First-principles data

Task: estimate the HISS result for rhombohedral VMoF6 (R-3, rhombohedral) (under uniaxial strain of +1.5% in the [11-20] direction).
Answer: min. optical phonon freq. at Γ (imag. as negative) 88.89 cm⁻¹

Q: What does PET-OMAD-S (machine-learned potential) give for tetragonal ScHfCuZn (P4mm, tetragonal)?
A: The G_VRH is 40.85 GPa, the E_Hill is 107.7 GPa, the elastic stiffness constant C11 is 127.4 GPa, the elastic stiffness constant C12 is 81.07 GPa, the elastic stiffness constant C13 is 86.00 GPa and the elastic stiffness constant C33 is 129.8 GPa.

Q: What does r2SCAN give for monoclinic ordered Na0.4K0.6Br (C2/m, monoclinic) (constrained to the Na2Tl3Br5 lattice)?
A: The mean NN distance is 3.115 Å and the average nearest-neighbor distance at the 6-coordinate K site is 3.272 Å.

Q: What does PBEsol give for rhombohedral Co2NiCu3Sn6 (R-3, rhombohedral) (under an applied pressure of 8 GPa)?
A: The mean atomic volume is 16.3 Å3/atom.